Relaxed structures from a DFT study of In on Al's site near the interface of amorphous Al2O3 on amorphous InGaZnO4

They can include metastable forms and reference structures, such as a clean host or a free molecule. Learned potentials proposed many of the starting structures, and made any amorphous part.

A periodic cell (Al51Ga20In21O158Zn20), relaxed in r2SCAN:
270
Lattice="11 0 0 0 11 0 0 0 25.6374" pbc="T T T"
Ga 8.377 3.688 0.152
O 7.619 9.461 0.24
O 0.34 10.022 0.257
In 2.66 3.906 0.542
O 9.657 5.04 0.461
Zn 6.974 0.226 0.696
Zn 3.572 0.54 0.672
O 5.757 7.176 0.659
O 5.868 3.192 1.149
Ga 5.782 5.286 1.09
In 3.623 7.462 1.069
In 9.48 9.139 1.063
O 1.484 7.878 1.205
In 0.203 6.209 1.333
O 3.957 5.338 1.466
O 8.947 2.724 1.641
Zn 10.859 3.012 1.589
O 3.412 9.846 1.602
O 3.156 2.173 1.675
O 0.389 1.062 1.77
Zn 1.529 9.784 1.86
O 0.97 4.42 2.283
O 5.894 0.284 2.382
O 9.653 7.475 2.549
O 8.829 10.589 2.502
Ga 5.843 2.122 2.576
O 6.531 5.569 2.863
Ga 10.383 0.357 3.107
O 4.339 7.708 3.096
Zn 8.453 6.02 3.254
Ga 2.879 2.027 3.46
Zn 8.832 2.938 3.539
O 0.407 9.757 3.505
In 4.315 9.892 3.486
O 1.057 6.711 3.652
O 7.167 2.106 3.874
O 4.632 2.703 3.892
Zn 5.005 4.714 3.915
Ga 1.379 4.857 4.027
Ga 10.774 8.01 3.976
O 2.934 0.354 4.166
Zn 2.881 7.132 4.24
In 7.401 10.93 4.166
O 9.361 4.599 4.296
In 6.006 7.343 4.37
O 10.103 1.507 4.518
O 1.73 2.996 4.472
O 6.037 9.406 4.516
O 3.235 5.22 4.587
Zn 1.623 10.207 5.046
O 7.91 6.905 5.072
O 2.95 8.823 5.129
Ga 5.743 2.444 5.504
O 6.18 4.266 5.53
O 8.787 10.068 5.516
Zn 0.146 2.935 5.686
O 10.653 8.09 5.77
O 0.861 4.911 5.914
O 6.612 0.912 5.979
In 8.288 4.956 6.037
O 5.045 6.84 6.177
In 2.813 4.029 6.385
In 9.762 0.569 6.526
O 4.163 2.328 6.597
In 8.697 8.257 6.66
O 0.818 10.75 6.729
Zn 0.283 6.521 6.769
O 9.697 2.669 7.035
In 3.838 8.295 6.957
Zn 2.744 0.935 7.108
O 1.492 2.523 7.21
O 4.125 10.394 7.324
Zn 5.634 5.393 7.387
O 9.402 6.282 7.424
O 1.728 7.681 7.619
In 6.338 10.822 7.686
O 7.396 4.419 7.841
O 7.03 8.814 7.815
Ga 0.797 9.297 7.896
O 3.988 4.506 8.053
O 8.429 0.414 8.183
In 8.066 2.546 8.545
Ga 4.399 2.709 8.569
O 10.091 9.011 8.58
O 6.057 1.871 8.667
In 0.231 3.059 8.815
O 3.315 1.164 9.126
Zn 8.511 5.506 9.068
O 4.169 8.323 9.066
Ga 3.853 10.215 9.239
O 5.913 6.115 9.273
O 1.923 9.762 9.35
O 10.924 1.105 9.5
Zn 2.229 7.599 9.592
O 9.426 3.808 9.666
In 6.286 8.149 9.665
O 5.678 10.386 9.822
O 1.685 3.897 10.015
Zn 1.622 0.528 10.095
Ga 9.969 7.894 10.113
In 9.332 10.961 10.057
O 8.298 7.071 10.232
Ga 4.67 5.278 10.323
O 4.523 3.412 10.396
O 0.465 6.91 10.365
Zn 6.074 1.267 10.569
O 8.025 1.529 10.605
O 3.181 6.395 10.759
Ga 2.866 3.001 11.205
O 9.751 9.358 11.282
In 1.184 5.316 11.598
O 2.163 1.387 11.687
In 9.175 2.857 11.737
O 3.379 9.357 11.797
O 5.422 5.92 12.005
Zn 7.508 6.283 11.971
Ga 4.217 7.501 11.955
O 5.89 8.476 11.954
O 5.181 1.215 12.243
O 10.961 3.645 12.26
O 8.108 4.542 12.39
Zn 4.992 10.317 12.386
O 2.815 4.226 12.55
O 10.091 1.031 12.708
Ga 0.911 1.248 13.011
Ga 9.79 8.939 13.086
O 8.298 7.749 13.205
Ga 2.281 9.112 13.293
Zn 4.345 4.891 13.414
O 0.535 8.272 13.389
O 3.251 7.354 13.484
O 0.543 5.612 13.616
Ga 5.914 2.03 13.679
O 7.77 2.173 13.734
Ga 6.688 8.435 13.761
O 1.51 10.735 13.882
O 5.864 3.836 14.01
Al 7.74 4.053 14.044
Al 0.061 3.982 14.057
O 6.248 10.189 14.053
O 0.961 2.474 14.328
Al 0.632 6.982 14.622
O 9.48 9.94 14.575
In 9.304 1.074 14.764
O 9.423 3.773 14.822
O 7.467 5.572 15.026
O 3.112 9.235 15.079
O 5.734 7.6 15.204
O 4.12 5.694 15.322
Al 3.639 7.508 15.301
O 5.315 1.445 15.367
O 10.201 7.239 15.599
Al 1.932 10.43 15.622
O 1.968 6.776 15.704
Al 6.186 10.927 15.66
O 3.064 3.396 15.812
Al 5.821 5.677 15.803
O 0.655 4.263 16.025
Al 2.437 5.047 16.047
Al 8.639 6.49 16.041
Al 9.821 8.979 16.041
Al 1.403 2.508 16.067
O 7.828 0.309 16.21
O 2.241 0.981 16.293
O 8.179 8.248 16.338
Al 4.584 2.752 16.4
O 0.458 9.663 16.36
O 10.528 1.868 16.468
Al 9.818 3.57 16.649
O 5.736 4.092 16.763
O 5.53 9.746 16.782
Al 6.507 8.21 16.914
O 8.075 2.805 17.223
O 8.943 5.141 17.178
O 6.655 6.377 17.345
O 3.958 7.662 17.261
Al 7.279 4.318 17.602
O 2.72 10.143 17.695
Al 7.898 1.149 17.767
O 2.482 5.224 17.815
Al 4.189 9.305 17.834
O 4.274 1.911 17.906
O 1.536 2.578 18.028
Al 2.616 1.032 18.13
Al 0.975 9.574 18.075
Al 2.739 6.875 18.31
O 10.325 3.527 18.489
O 1.349 7.916 18.522
O 6.482 0.53 18.638
Al 10.887 1.796 18.627
O 10.191 9.108 18.574
Al 1.195 4.284 18.671
O 6.748 8.485 18.694
O 0.869 0.211 18.813
O 9.322 0.83 18.756
O 0.163 5.705 19.11
Al 7.211 6.774 19.125
Al 9.451 5.03 19.23
O 7.454 4.722 19.313
O 8.955 6.818 19.267
Al 10.693 7.447 19.288
Al 5.085 1.494 19.444
O 4.561 9.332 19.614
Al 9.496 10.325 19.666
Al 6.394 9.949 19.777
O 3.32 0.861 19.883
O 3.511 6.735 19.895
O 2.057 4.166 20.271
O 5.978 6.387 20.348
O 0.484 1.948 20.426
O 5.919 2.793 20.429
O 8.003 10.165 20.498
Al 1.004 0.226 20.703
Al 4.867 7.761 20.723
Al 6.116 4.619 20.772
O 2.06 9.744 20.828
O 5.548 0.318 20.857
O 9.625 4.734 20.989
Al 2.984 5.479 21.016
O 0.052 7.558 21.012
Al 3.753 10.432 20.951
O 10.457 10.432 21.093
O 6.23 8.77 21.44
Al 1.388 3.011 21.453
O 4.406 4.612 21.66
Al 0.052 5.801 21.726
Al 6.519 1.6 21.758
Al 1.644 8.19 21.769
O 8.216 2.135 22.045
O 1.849 6.344 22.035
O 3.658 8.262 21.997
Al 7.623 9.598 22.128
Al 8.718 3.884 22.215
O 7.155 4.769 22.291
O 1.059 0.496 22.512
O 2.759 2.47 22.502
O 0.542 4.116 22.457
O 3.889 10.917 22.766
Al 4.19 3.398 22.934
Al 10.656 10.288 22.877
O 7.005 0.076 23.016
O 9.1 9.124 23.003
O 5.633 2.368 23.118
O 10.074 6.107 23.19
Al 2.514 0.885 23.305
O 0.809 8.902 23.298
O 5.114 6.445 23.626
Al 4.191 7.896 23.625
Al 6.671 5.751 23.708
Al 5.368 10.792 23.749
Al 8.627 1.593 23.755
Al 9.389 7.551 23.821
O 9.139 3.401 23.935
O 10.026 0.555 24.159
O 7.676 7.168 24.182
O 5.42 9.097 24.241
In 10.99 4.482 24.399
O 4.146 3.486 24.701
O 2.895 8.092 24.779
O 2.174 0.627 24.969
Al 5.726 2.567 25.028
Al 1.115 8.476 25.049
O 7.511 1.883 25.148
O 5.213 0.768 25.234
O 6.819 4.667 25.154
Al 6.616 8.2 25.193
O 10.346 7.762 25.31
O 0.64 2.709 25.427
O 1.501 5.47 25.408
Al 0.473 0.874 25.513

A periodic cell (Al51Ga20In21O158Zn20, charge -1, net moment 1 μB), relaxed in r2SCAN:
270
Lattice="11 0 0 0 11 0 0 0 25.6374" pbc="T T T"
O 7.626 9.484 0.207
O 0.326 10.013 0.249
Ga 8.323 3.758 0.277
In 2.631 3.937 0.567
O 5.76 7.193 0.641
Zn 3.57 0.552 0.709
Zn 7.02 0.243 0.758
O 9.199 5.291 0.992
Ga 5.741 5.309 1.09
In 3.628 7.526 1.075
In 9.469 9.134 1.066
O 5.878 3.213 1.169
O 1.474 7.867 1.188
In 0.129 6.24 1.345
O 3.91 5.391 1.401
O 9.023 2.671 1.609
O 3.393 9.843 1.609
O 3.144 2.198 1.685
Zn 10.922 2.973 1.652
O 0.414 1.042 1.771
Zn 1.506 9.76 1.878
O 0.974 4.452 2.246
O 5.858 0.297 2.378
O 8.792 10.649 2.443
O 9.65 7.563 2.548
Ga 5.813 2.132 2.591
O 6.485 5.56 2.847
Zn 8.512 5.793 2.845
Ga 10.364 0.348 3.098
O 4.342 7.708 3.093
Ga 2.865 2.037 3.478
Zn 8.854 2.906 3.533
O 0.385 9.767 3.508
In 4.298 9.886 3.512
O 1.026 6.727 3.654
O 7.167 2.117 3.851
O 4.612 2.716 3.904
Zn 4.995 4.736 3.952
Ga 1.347 4.877 4.023
Ga 10.721 8.016 4.008
O 2.92 0.363 4.17
O 9.371 4.603 4.219
Zn 2.873 7.138 4.234
In 7.386 10.944 4.161
In 6.077 7.338 4.316
O 1.679 3.013 4.432
O 10.101 1.512 4.495
O 6.041 9.405 4.498
O 3.21 5.224 4.581
Zn 1.605 10.202 5.048
O 7.959 6.952 5.058
O 2.95 8.833 5.12
Ga 5.732 2.464 5.515
O 6.175 4.278 5.516
O 8.799 10.076 5.47
Zn 0.146 2.953 5.691
O 10.69 8.148 5.806
O 0.851 4.931 5.914
In 8.3 5.031 5.947
O 6.579 0.918 5.959
O 5.068 6.841 6.132
In 2.806 4.081 6.413
In 9.775 0.565 6.499
O 4.15 2.366 6.603
In 8.683 8.273 6.639
O 0.839 10.775 6.742
Zn 0.288 6.542 6.782
In 3.871 8.294 6.939
O 9.729 2.652 7.041
Zn 2.736 0.948 7.096
O 1.507 2.554 7.206
O 4.13 10.403 7.319
Zn 5.664 5.404 7.358
O 9.416 6.315 7.418
O 1.751 7.681 7.621
In 6.324 10.844 7.685
O 7.432 4.439 7.773
O 7.032 8.847 7.822
Ga 0.805 9.294 7.879
O 8.415 0.432 8.14
O 4.01 4.536 8.084
In 8.069 2.567 8.507
Ga 4.389 2.715 8.571
O 10.1 9.043 8.601
O 6.055 1.89 8.658
In 0.227 3.063 8.804
Zn 8.514 5.521 9.025
O 3.3 1.177 9.118
O 4.183 8.325 9.061
Ga 3.846 10.22 9.229
O 5.941 6.114 9.259
O 1.927 9.766 9.348
O 10.901 1.143 9.577
Zn 2.237 7.607 9.587
O 9.42 3.824 9.658
In 6.299 8.154 9.658
O 5.648 10.41 9.86
O 1.693 3.887 10.015
In 9.312 10.927 9.99
Zn 1.611 0.53 10.09
Ga 9.976 7.892 10.112
O 8.307 7.064 10.238
Ga 4.662 5.276 10.265
O 4.525 3.406 10.407
O 0.476 6.914 10.373
Zn 6.079 1.301 10.57
O 8.029 1.52 10.587
O 3.182 6.385 10.749
Ga 2.866 2.989 11.21
O 9.753 9.359 11.283
In 1.183 5.304 11.581
O 2.169 1.371 11.698
In 9.195 2.847 11.69
O 3.373 9.339 11.803
Zn 7.51 6.252 11.946
Ga 4.215 7.489 11.942
O 5.422 5.909 11.981
O 5.885 8.471 11.961
O 5.171 1.22 12.249
O 10.98 3.612 12.256
Zn 5.011 10.315 12.316
O 8.116 4.514 12.395
O 2.799 4.21 12.566
O 10.079 1.048 12.752
Ga 0.904 1.242 13.009
Ga 9.777 8.929 13.07
O 8.292 7.727 13.22
Ga 2.282 9.106 13.293
Zn 4.345 4.895 13.381
O 0.534 8.27 13.39
O 3.26 7.339 13.486
O 0.518 5.596 13.6
Ga 5.88 2.028 13.695
Ga 6.675 8.424 13.749
O 7.729 2.155 13.772
O 1.499 10.725 13.891
O 5.846 3.841 14.027
Al 0.067 3.956 14.045
Al 7.738 4.021 14.04
O 6.246 10.177 14.06
O 0.966 2.451 14.347
Al 0.629 6.966 14.597
O 9.47 9.936 14.562
In 9.288 1.079 14.764
O 9.427 3.732 14.819
O 7.47 5.537 15.035
O 3.089 9.215 15.098
O 5.734 7.576 15.211
O 4.103 5.676 15.34
Al 3.627 7.488 15.299
O 5.299 1.431 15.391
O 10.2 7.228 15.578
Al 1.906 10.413 15.623
O 1.953 6.759 15.693
Al 6.185 10.914 15.659
Al 5.811 5.645 15.786
O 3.057 3.384 15.856
O 0.645 4.253 16.006
Al 8.644 6.478 16.017
Al 9.812 8.964 16.001
Al 1.408 2.493 16.082
Al 2.413 5.035 16.054
O 7.825 0.307 16.223
O 2.234 0.954 16.317
O 8.184 8.23 16.343
Al 4.578 2.732 16.43
O 0.431 9.65 16.381
O 10.538 1.87 16.52
Al 9.839 3.585 16.64
O 5.732 4.072 16.777
O 5.53 9.729 16.786
Al 6.508 8.19 16.909
O 8.091 2.813 17.236
O 8.964 5.148 17.168
O 6.652 6.355 17.345
O 3.936 7.648 17.267
Al 7.288 4.33 17.584
O 2.7 10.108 17.733
Al 7.889 1.156 17.774
O 2.388 5.238 17.826
Al 4.185 9.291 17.831
O 4.264 1.889 17.94
O 1.543 2.57 18.038
Al 0.949 9.553 18.096
Al 2.604 1.008 18.153
Al 2.72 6.872 18.32
O 10.362 3.575 18.494
O 1.289 7.863 18.519
O 6.479 0.526 18.649
Al 10.883 1.794 18.586
O 10.184 9.116 18.642
O 6.761 8.47 18.694
O 0.853 0.204 18.808
O 9.31 0.853 18.773
Al 1.205 4.252 18.751
Al 7.214 6.755 19.116
O 8.973 6.781 19.25
O 7.453 4.712 19.305
Al 9.427 4.989 19.295
Al 10.668 7.461 19.351
Al 5.081 1.477 19.479
O 0.204 5.657 19.471
O 4.566 9.321 19.611
Al 9.488 10.356 19.694
Al 6.392 9.94 19.782
O 3.294 0.839 19.919
O 3.525 6.725 19.886
O 2.189 4.092 20.258
O 5.986 6.372 20.345
O 0.496 1.958 20.398
O 5.935 2.774 20.464
O 7.992 10.183 20.517
Al 1.005 0.235 20.697
Al 4.877 7.752 20.72
Al 6.111 4.606 20.785
O 2.03 9.729 20.818
O 5.537 0.304 20.871
O 9.513 4.701 21.039
Al 2.998 5.473 21.014
Al 3.74 10.389 20.978
O 10.982 7.636 21.07
O 10.442 10.489 21.118
Al 1.454 2.969 21.419
O 6.245 8.748 21.431
Al 0.029 5.791 21.598
O 4.415 4.617 21.682
Al 6.521 1.575 21.811
Al 1.602 8.203 21.78
O 1.829 6.36 21.974
O 3.664 8.301 21.978
Al 7.612 9.6 22.144
O 8.21 2.163 22.166
Al 8.658 3.916 22.307
O 0.566 4.112 22.337
O 7.103 4.775 22.327
O 1.072 0.519 22.507
O 2.773 2.471 22.533
O 3.881 10.907 22.788
Al 10.652 10.313 22.89
O 6.968 0.066 23.017
Al 4.197 3.407 22.96
O 9.099 9.135 23.012
O 5.621 2.366 23.147
O 10.096 6.075 23.162
Al 2.519 0.885 23.327
O 0.805 8.93 23.307
O 5.075 6.466 23.604
Al 4.179 7.929 23.618
Al 6.623 5.77 23.725
Al 9.399 7.534 23.789
Al 5.355 10.805 23.787
Al 8.659 1.653 23.853
O 9.147 3.501 24.051
O 10.045 0.591 24.18
O 7.671 7.168 24.156
O 5.414 9.104 24.246
In 0.075 4.427 24.268
O 4.124 3.504 24.722
O 2.877 8.098 24.761
O 2.17 0.64 24.988
Al 5.717 2.584 25.055
O 6.762 4.66 25.141
Al 1.1 8.472 25.053
O 7.5 1.9 25.184
Al 6.628 8.215 25.186
O 5.199 0.786 25.257
O 10.339 7.737 25.287
O 0.624 2.726 25.428
O 1.379 5.469 25.401
Al 0.473 0.866 25.535

A periodic cell (Al51Ga20In21O158Zn20), relaxed in r2SCAN:
270
Lattice="11 0 0 0 11 0 0 0 25.6374" pbc="T T T"
O 7.624 9.478 0.226
Ga 8.331 3.75 0.277
O 0.325 10.011 0.267
In 2.638 3.935 0.567
Zn 6.984 0.233 0.729
Zn 3.567 0.551 0.702
O 5.768 7.196 0.661
O 9.198 5.286 1.008
Ga 5.748 5.311 1.094
In 3.634 7.52 1.076
In 9.469 9.133 1.071
O 5.883 3.212 1.179
O 1.479 7.862 1.198
In 0.128 6.239 1.336
O 3.917 5.385 1.419
O 9.03 2.667 1.619
O 3.399 9.847 1.619
O 3.149 2.196 1.688
Zn 10.928 2.973 1.651
O 0.424 1.044 1.782
Zn 1.514 9.757 1.878
O 0.965 4.456 2.259
O 5.871 0.29 2.388
O 8.814 10.628 2.48
Ga 5.827 2.125 2.593
O 9.659 7.558 2.558
Zn 8.519 5.783 2.846
O 6.489 5.565 2.862
Ga 10.382 0.346 3.108
O 4.353 7.71 3.098
Ga 2.877 2.031 3.477
Zn 8.86 2.9 3.536
O 0.403 9.764 3.519
In 4.312 9.888 3.511
O 1.04 6.727 3.674
O 7.176 2.108 3.86
O 4.625 2.708 3.907
Zn 5 4.726 3.947
Ga 1.358 4.877 4.026
Ga 10.736 8.016 4.007
O 2.939 0.363 4.185
O 9.36 4.595 4.236
Zn 2.886 7.136 4.233
In 7.402 10.937 4.168
In 6.083 7.338 4.315
O 1.697 3.01 4.439
O 10.113 1.503 4.513
O 6.051 9.405 4.508
O 3.22 5.221 4.583
Zn 1.622 10.199 5.048
O 7.956 6.956 5.074
O 2.963 8.829 5.125
Ga 5.745 2.454 5.514
O 6.179 4.271 5.521
O 8.802 10.077 5.5
Zn 0.152 2.942 5.69
O 10.689 8.14 5.805
O 0.856 4.918 5.917
O 6.611 0.92 5.975
In 8.289 5.035 5.952
O 5.078 6.838 6.131
In 2.813 4.054 6.396
In 9.784 0.558 6.522
O 4.163 2.346 6.599
In 8.697 8.268 6.653
O 0.843 10.764 6.736
Zn 0.296 6.535 6.771
In 3.883 8.291 6.937
Zn 2.752 0.938 7.098
O 9.739 2.638 7.05
O 1.513 2.536 7.204
O 4.144 10.396 7.313
Zn 5.659 5.397 7.362
O 9.424 6.304 7.415
O 1.759 7.678 7.611
In 6.344 10.835 7.689
O 7.439 4.435 7.777
O 7.042 8.834 7.826
Ga 0.813 9.287 7.875
O 4.007 4.523 8.057
O 8.431 0.422 8.166
In 8.075 2.563 8.513
Ga 4.398 2.715 8.568
O 10.108 9.03 8.582
O 6.065 1.891 8.66
In 0.237 3.05 8.807
Zn 8.526 5.514 9.03
O 3.32 1.165 9.116
O 4.191 8.321 9.053
Ga 3.862 10.214 9.224
O 5.935 6.108 9.258
O 1.939 9.757 9.338
O 10.932 1.111 9.527
Zn 2.241 7.6 9.577
O 9.431 3.815 9.654
In 6.299 8.145 9.662
O 5.675 10.4 9.831
O 1.693 3.893 10.006
In 9.332 10.956 10.03
Zn 1.635 0.517 10.093
Ga 9.976 7.895 10.1
O 8.308 7.067 10.224
Ga 4.673 5.28 10.293
O 4.522 3.413 10.396
O 0.472 6.911 10.352
Zn 6.082 1.287 10.566
O 8.032 1.531 10.589
O 3.186 6.393 10.746
Ga 2.865 2.998 11.207
O 9.742 9.36 11.268
In 1.178 5.309 11.578
O 2.169 1.381 11.69
In 9.184 2.857 11.712
O 3.377 9.353 11.796
Ga 4.216 7.5 11.943
O 5.888 8.478 11.947
O 5.424 5.92 11.988
Zn 7.514 6.273 11.956
O 5.175 1.22 12.237
O 10.98 3.613 12.25
O 8.114 4.533 12.386
Zn 4.999 10.32 12.354
O 2.803 4.225 12.554
O 10.08 1.036 12.717
Ga 0.903 1.245 13.002
Ga 9.78 8.943 13.066
O 8.291 7.747 13.203
Ga 2.28 9.114 13.29
Zn 4.339 4.903 13.399
O 0.531 8.277 13.369
O 3.256 7.351 13.479
O 0.507 5.606 13.584
Ga 5.888 2.033 13.683
O 7.742 2.165 13.738
Ga 6.677 8.433 13.752
O 1.499 10.731 13.885
O 5.85 3.843 14.008
Al 0.066 3.966 14.046
Al 7.733 4.039 14.034
O 6.237 10.185 14.055
O 0.957 2.452 14.338
Al 0.624 6.975 14.586
O 9.471 9.95 14.554
In 9.291 1.091 14.758
O 9.42 3.737 14.809
O 7.464 5.559 15.02
O 3.092 9.226 15.087
O 5.733 7.592 15.206
O 4.106 5.689 15.334
Al 3.624 7.5 15.298
O 5.301 1.443 15.378
O 10.194 7.241 15.562
Al 1.91 10.422 15.623
O 1.95 6.768 15.678
Al 6.18 10.925 15.659
O 3.056 3.397 15.843
Al 5.813 5.668 15.792
O 0.642 4.262 15.985
Al 2.407 5.046 16.05
Al 8.639 6.491 16.014
Al 9.812 8.977 15.996
Al 1.407 2.501 16.074
O 7.823 0.319 16.212
O 2.237 0.966 16.308
O 8.183 8.246 16.334
Al 4.578 2.746 16.421
O 0.432 9.659 16.374
O 10.536 1.879 16.508
Al 9.832 3.592 16.636
O 5.736 4.086 16.766
O 5.529 9.74 16.787
Al 6.512 8.207 16.913
O 8.091 2.818 17.231
O 8.958 5.154 17.154
O 6.654 6.372 17.341
O 3.931 7.657 17.262
Al 7.289 4.334 17.583
O 2.7 10.117 17.721
Al 7.891 1.162 17.77
O 2.379 5.248 17.82
Al 4.183 9.298 17.833
O 4.269 1.902 17.931
O 1.541 2.58 18.029
Al 2.607 1.02 18.145
Al 0.947 9.56 18.091
Al 2.721 6.878 18.322
O 10.362 3.586 18.489
O 1.29 7.871 18.519
O 6.481 0.534 18.647
Al 10.884 1.802 18.586
O 10.184 9.122 18.639
O 6.764 8.48 18.697
O 0.856 0.211 18.806
O 9.312 0.858 18.768
Al 1.208 4.258 18.755
Al 7.218 6.763 19.117
O 8.978 6.786 19.245
O 7.454 4.722 19.302
Al 9.428 4.995 19.3
Al 10.671 7.469 19.354
Al 5.086 1.491 19.473
O 0.208 5.661 19.484
O 4.566 9.33 19.613
Al 9.487 10.361 19.692
Al 6.393 9.95 19.783
O 3.301 0.854 19.909
O 3.53 6.728 19.883
O 2.2 4.094 20.256
O 0.499 1.963 20.394
O 5.992 6.383 20.351
O 5.938 2.786 20.466
O 7.993 10.19 20.518
Al 1.002 0.238 20.696
Al 4.877 7.76 20.722
Al 6.115 4.616 20.789
O 2.038 9.74 20.826
O 5.539 0.317 20.871
O 9.509 4.711 21.044
Al 3.003 5.478 21.015
Al 3.745 10.411 20.969
O 10.987 7.644 21.073
O 10.442 10.49 21.117
Al 1.462 2.97 21.415
O 6.24 8.761 21.439
Al 0.034 5.796 21.595
O 4.419 4.628 21.692
Al 6.525 1.585 21.809
Al 1.611 8.206 21.783
O 1.829 6.359 21.975
O 3.661 8.285 21.986
Al 7.616 9.605 22.145
O 8.213 2.168 22.17
Al 8.663 3.919 22.312
O 0.564 4.109 22.33
O 7.106 4.777 22.335
O 1.067 0.525 22.508
O 2.776 2.474 22.538
O 3.881 10.909 22.786
Al 10.654 10.313 22.888
O 6.976 0.071 23.024
Al 4.2 3.411 22.962
O 9.101 9.136 23.018
O 5.625 2.369 23.152
O 10.108 6.076 23.169
Al 2.517 0.884 23.325
O 0.808 8.933 23.316
O 5.083 6.47 23.64
Al 4.182 7.929 23.624
Al 6.63 5.77 23.733
Al 9.405 7.535 23.791
Al 5.357 10.806 23.779
Al 8.658 1.647 23.854
O 9.153 3.499 24.062
O 10.047 0.589 24.191
O 7.679 7.166 24.168
In 0.088 4.421 24.26
O 5.415 9.108 24.256
O 4.128 3.505 24.728
O 2.881 8.1 24.774
O 2.168 0.632 24.988
Al 5.722 2.59 25.056
Al 1.103 8.474 25.058
O 7.503 1.902 25.191
O 6.768 4.66 25.153
Al 6.628 8.21 25.189
O 5.203 0.785 25.26
O 10.342 7.735 25.298
O 0.633 2.725 25.435
O 1.383 5.462 25.408
Al 0.472 0.864 25.536
